{"formula": "trigonal VSn₄S₁₀", "sg": "P3̄m1", "xc": "r2SCAN+D3(BJ)", "density of states within about 0.4 eV of the Fermi level [states/eV per atom]": 0.185, "spin polarisation near the Fermi level [%]": 87.37, "largest spin moment on one atom [μB]": 1.417}
{"formula": "hexagonal Ti₃Co₃Ge₂Si", "sg": "P6̄2m", "case": "-3% uniaxial strain along [11-20], other dimensions held", "xc": "DFT (PBEsol)", "calculated band gap [eV]": 0.00}
{"formula": "rhombohedral Ti₃NiTe₆", "sg": "R3̄", "xc": "hybrid DFT (HSE06)", "formation energy [eV per atom]": -0.71}
{"formula": "monoclinic LiNbO₃", "sg": "C2/m", "observed": "LiNbO3 (R3c): Debye temperature 503 K (diffraction, niobium-rich crystal, X-ray Debye-Waller factor)", "xc": "DFT (PBEsol)", "elastic Debye temperature [K]": 450.9}
{"formula": "CsCuAs", "sg": "C2/m", "xc": "DFT (PBEsol)", "bulk modulus [GPa]": 23}
{"formula": "tetragonal CuYS₂", "sg": "P4̄m2", "xc": "r2SCANh", "onset of strong absorption (10 per μm) [eV]": 3.180, "reflectance at 589 nm [%]": 20.98, "refractive index at 589 nm": 2.691, "extinction coefficient at 589 nm": 0.000, "refractive index at 193 nm": 2.362, "extinction coefficient at 193 nm": 1.451}
{"formula": "orthorhombic Ag₂HgSiS₄", "sg": "Pmn2₁", "xc": "evGW0@r2SCAN", "onset of strong absorption (10 per μm) [eV]": 3.065, "reflectance at 589 nm [%]": 21.49, "refractive index at 589 nm": 2.727, "extinction coefficient at 589 nm": 0.060, "refractive index at 193 nm": 2.407, "extinction coefficient at 193 nm": 1.450}
{"formula": "tetragonal CHN", "sg": "I4mm", "case": "at 4 GPa", "xc": "optB88-vdW", "calculated band gap [eV]": 5.68}